Calculated properties

Hf on Si's site near the interface of monoclinic HfO2(001) on amorphous SiO2, 1.6 Å into the amorphous SiO2 from interface 2, at a site bonded to 4 O by r2SCAN (remark: one site in one model; includes a wider rearrangement of the stack; its depth differs with its charge; the same calculation in HSE06 missed its lab check) → effective correlation energy U_eff at charge state 0 5.81 eV
AlN(10-10) with OH on every surface Al and H on every surface N, one per atom, reaction O-H* + WF6 → O-WF5* + HF (first ligand exchange), slab model with a 0.93 nm² lateral cell by HSE06-D3(BJ)//r2SCAN+rVV10 (remark: r2SCAN+rVV10 missed its lab check on barriers; other bonds change too) → surface reaction barrier from the adsorbed reactant, E_act 0.26 eV, effective energy barrier including the desorption step (largest climb from any state to any later state) 0.66 eV
N(CH3)2 adsorbed on the Al/Cu-terminated (101) surface of θ-CuAl2 by rev-vdW-DF2 → Bader charge on the adsorbate (net) -0.71 e, Δφ on adsorption at 1.41 nm² per adsorbate -0.34 eV, harmonic ν_max of the adsorbate 2978 cm-1
baddeleyite (ZrO2), F interstitial neighboring Nb substituting for Zr, charge +1, spin 1/2, about C1 symmetry, nucleus: Zr with 7 O at 2.05 to 2.28 Å, 4.27 Å from the atom with the most spin by HSE06 (remark: a lower, rearranged state exists) → ⁹¹Zr nuclear quadrupole coupling constant (NQCC) -27.6 MHz, EFG asymmetry (Vxx − Vyy)/Vzz 0.12, atomic spin population (Voronoi partitioning) 0.005 electrons, net s-electron spin within the atom's projector augmented-wave sphere 0.002 electrons, Np↑ − Np↓ in the atom's PAW sphere 0.001 electrons, Nd↑ − Nd↓ in the atom's PAW sphere 0.002 electrons
InGaZnO4 (amorphous, quench rate = 3 K/ps), O atom (bonded to 2 In and 1 Ga; 3.76 Å from the defect) at an O vacancy with one H 2.2 Å away (charge -1; as H on metal; the missing O was bonded to 2 Ga and 1 Zn; the metals nearest to the vacant site are Ga at 1.6 Å, Ga at 1.6 Å, Zn at 2.1 Å, Ga at 3.2 Å and Zn at 3.4 Å) by LAK on r2SCAN geometries (remark: such values missed their lab check; a learned potential made the glass; metals trap two of the electrons, and in HSE06 such forms are almost never as stable as charge +1) → oxygen-17 quadrupolar coupling C_Q 4.99 MHz
GaN(0001) with 3 Cl per 4 outermost Ga atoms, ligand transfer Cl* + Hhfac → hfac* + HCl, which hands hfac to a top Ga atom (originally bonded to 3 N and 2 Cl), periodic surface cell, 1.05 nm² in area by ωB97M-V//r2SCAN+rVV10 (remark: r2SCAN+rVV10 missed its lab check on barriers; a higher saddle may lie on the way; a lower path may exist; includes a rearrangement after desorption; the polar slab has an unscreened field) → overall activation barrier including product desorption (maximum energy increase from any state to a subsequent one) 1.09 eV
amorphous HfF4, reaction Hf* + 4 F* + 4 C2H6(g) → Hf vacancy + Hf(C2H5)4(g) + 4 HF(g) at a top Hf atom (originally bonded to 6 F), 1.39 nm² cell by r2SCAN+rVV10 (remark: this method missed its lab check on which materials etch; one site of one small amorphous model) → overall reaction energy per atom removed 13.15 eV
MgO, Sn substituting for Mg, net magnetization 1 μB (q = +1), 0 μB (q = 0) by r2SCAN (remark: one charge is never the lowest (negative U); such energies were too low in their lab check) → Eem for electron capture at q = +1 (vertical, if radiative) 0.79 eV, vertical photoionisation energy for electron release from charge state 0 3.41 eV, vertical PL energy, valence band hole captured by the defect at q = 0 2.28 eV, vertical excitation energy from the VBM to the defect level, initial charge state +1 4.90 eV
clean Pt(111), one impact of a neutral 4 eV Xe atom, angle to normal: 45°, impact parameters: 0.89 Å and 1.11 Å (two top-layer Pt atoms), slab temperature: 0 K, depth origin: topmost host atom, positive downward by r2SCAN molecular dynamics (remark: one trajectory, not a mean) → depth of the incident particle at 1.3 fs -4.35 angstrom, depth of the incident particle at 27.2 fs -3.90 angstrom, depth of the incident particle at 53.6 fs -3.43 angstrom, depth of the incident particle at 80.1 fs -2.97 angstrom, depth of the incident particle at 107.2 fs -2.52 angstrom, depth of the incident particle at 136.4 fs -2.13 angstrom
4H-SiC, Al substituting for Si neighboring Al substituting for Si, 4H polytype, charge -1, spin 1/2, on the hexagonal site of Si and the hexagonal site of Si, about Cs symmetry, nucleus: Si with 4 C at 1.83 to 1.90 Å, 1.83 Å from the atom with the most spin, mean of 2 alike by r2SCAN on HSE06 geometries (remark: the isotropic part lacks core polarization) → isotropic HFCC of ²⁹Si 17.9 MHz, anisotropic part b of the silicon-29 hyperfine interaction (where A∥ = a + 2b) -0.16 MHz
oxygen solute at the Σ9 (221)[1-10] coincidence-site-lattice symmetric tilt boundary in bcc tungsten, solute coverage of one atom per 0.90 nm² by PBEsol (remark: only its sign in r2SCAN was checked against measurements) → solute-induced change in the work of separation per solute atom in the Rice-Wang model, solute staying where cleavage leaves it (negative = embrittling) -1.39 eV
interstitial B at the coincidence interface of B20 CoSi(001) with Ta-terminated WC-type TaN(0001), solute coverage 1 atom per 1.54 nm², 8:21 coincidence cell, 0° rotation, TaN strained -0.5% and -1.5% by r2SCAN (remark: this method missed its lab check; an idealized interface, with no sites tried inside the TaN; r2SCAN probably overstates its magnetism; the host has moments that may be an artifact; the interface was relaxed in a higher electronic state; the conductor would break within itself first) → change in Griffith work of interfacial separation per solute atom (Rice-Wang, negative if embrittling), solute on the TaN fracture surface -0.09 eV, solute-induced change in the work of separation per unit area, with the solute left on the TaN fracture surface -0.01 J m-2
shorted capacitor of wurtzite Al0.67Sc0.33N (0001) on Mo(110) and under Ti-ended TiN(111), 8 cation planes thick, ordered alloy with zigzag chains of the rarer cation, bcc Mo and rock-salt TiN strained to fit the film, abrupt single-domain model, polarized toward the top interface, planes counted from the interface that the polarization points away from by r2SCAN+rVV10 (remark: not checked against measurements; the top electrode is strained by up to 5.6%) → out-of-plane polar shift between the cation and anion sublattices at cation layer 7 0.52 angstrom, out-of-plane polar shift between the cation and anion sublattices at cation layer 8 0.55 angstrom
CHC* on Al/Co-terminated CoAl(110) precovered with 6.6 O*/nm², slab area 0.91 × 10⁻¹⁴ cm² per cell by rev-vdW-DF2 → Bader charge on the adsorbate (net) -1.27 e, ΔΦ_ads -0.23 eV, harmonic ν_max of the adsorbate 3107 cm-1
zinc-blende GaP (F-43m), Mg on Ga's site next to O on P's site, charge 0, C3v symmetry, local vibrational mode: the 2nd highest of 2, 2-fold degenerate, in a phonon gap by HSE06 at r2SCAN's lattice (remark: its lab check passed, but had no case like this; the cell may be too small) → vibrational wavenumber in the harmonic approximation using a cell with 64 sites and a single k point 287 cm-1
clean GaN(10-10), with one Mg atom in the nearest like top site that isn't bonded to the site, reaction Ga(CH3)3(g) → Ga(CH3)2* + CH3* (dissociative adsorption; Ga(CH3)2 goes to the N atom and CH3 to the Ga atom) at two bonded surface atoms (bare Ga and bare N), 1.32 nm² cell by r2SCAN+rVV10 (remark: not checked against measurements) → ΔE_ads before reaction (negative if bound) -1.87 eV, reaction energy ΔE, separated reactants → product -2.41 eV